## LuZnGe [P63/mmc]
HSE results
remark: doubtful: it relaxed to a cell whose proportions differ from the given one's by over 8%
calculated Eg: 0.00 eV